Computed values

Ru2TiO6 (P21212), double counting: following, bands: r2scan, kelvin: 600
functional: r²SCAN+DMFT at 600 K
change in resistivity ρ on lowering the assumed scattering rate from Γ to Γ/10: 52 %

rutile CrO2, j: 0.25, double counting: following, bands: r2scan, kelvin: 600
functional: r²SCAN+DMFT at 600 K with J = 0.25 eV
change in resistivity ρ on lowering the assumed scattering rate from Γ to Γ/10: 17 %
paramagnetic PF (DMFT, 600 K): 0.3 μW/(cm K²)
electronic thermal conductivity κ_e in the paramagnetic state at 600 K from DMFT: 4.3 W/m·K

Sn4Fe6Tb (R-3m), double counting: fixed, bands: r2scan, kelvin: 600
functional: r²SCAN+DMFT at 600 K with a fixed double counting
change in resistivity ρ on lowering the assumed scattering rate from Γ to Γ/10: 2 %
electronic thermal conductivity κ_e in the paramagnetic state at 600 K from DMFT: 7.3 W/m·K

GaMn2SrAs3 (R3m), j: 1.1, double counting: fixed, bands: r2scan, kelvin: 600
functional: r²SCAN+DMFT at 600 K with J = 1.1 eV and a fixed double counting
change in resistivity ρ on lowering the assumed scattering rate from Γ to Γ/10: 87 %

Fe3Te (Pmmn), double counting: fixed, bands: r2scan, kelvin: 600
functional: r²SCAN+DMFT at 600 K with a fixed double counting
change in resistivity ρ on lowering the assumed scattering rate from Γ to Γ/10: 3 %
paramagnetic PF (DMFT, 600 K): 0.0 μW/(cm K²)
electronic thermal conductivity κ_e in the paramagnetic state at 600 K from DMFT: 7.8 W/m·K

MnCuSb (F-43m), double counting: fixed, bands: r2scan, kelvin: 600
functional: r²SCAN+DMFT at 600 K with a fixed double counting
change in resistivity ρ on lowering the assumed scattering rate from Γ to Γ/10: 1 %
paramagnetic PF (DMFT, 600 K): 1.4 μW/(cm K²)
electronic thermal conductivity κ_e in the paramagnetic state at 600 K from DMFT: 5.3 W/m·K

BaFe2Sb2 (I4/mmm), double counting: fixed, bands: r2scan, kelvin: 600
functional: r²SCAN+DMFT at 600 K with a fixed double counting
change in resistivity ρ on lowering the assumed scattering rate from Γ to Γ/10: 1 %
paramagnetic PF (DMFT, 600 K): 1.3 μW/(cm K²)
electronic thermal conductivity κ_e in the paramagnetic state at 600 K from DMFT: 4.2 W/m·K

Ni3Co (P63/mmc), double counting: fixed, bands: r2scan, kelvin: 600
functional: r²SCAN+DMFT at 600 K with a fixed double counting
change in resistivity ρ on lowering the assumed scattering rate from Γ to Γ/10: 27 %
electronic thermal conductivity κ_e in the paramagnetic state at 600 K from DMFT: 35.3 W/m·K

CoFe3As4 (Pm), double counting: fixed, bands: r2scan, kelvin: 600
functional: r²SCAN+DMFT at 600 K with a fixed double counting
change in resistivity ρ on lowering the assumed scattering rate from Γ to Γ/10: 66 %

Fe8K5S10 (I4/m), double counting: fixed, bands: r2scan, kelvin: 600
functional: r²SCAN+DMFT at 600 K with a fixed double counting
change in resistivity ρ on lowering the assumed scattering rate from Γ to Γ/10: 0.00 %
paramagnetic PF (DMFT, 600 K): 0.3 μW/(cm K²)
electronic thermal conductivity κ_e in the paramagnetic state at 600 K from DMFT: 1.9 W/m·K

Co8As (I4/mmm), double counting: fixed, bands: r2scan, kelvin: 600
functional: r²SCAN+DMFT at 600 K with a fixed double counting
change in resistivity ρ on lowering the assumed scattering rate from Γ to Γ/10: 32 %
electronic thermal conductivity κ_e in the paramagnetic state at 600 K from DMFT: 26.8 W/m·K

BiMn3 (Cmcm), double counting: fixed, bands: r2scan, kelvin: 600
functional: r²SCAN+DMFT at 600 K with a fixed double counting
change in resistivity ρ on lowering the assumed scattering rate from Γ to Γ/10: 0.00 %
paramagnetic PF (DMFT, 600 K): 0.0 μW/(cm K²)
electronic thermal conductivity κ_e in the paramagnetic state at 600 K from DMFT: 7.3 W/m·K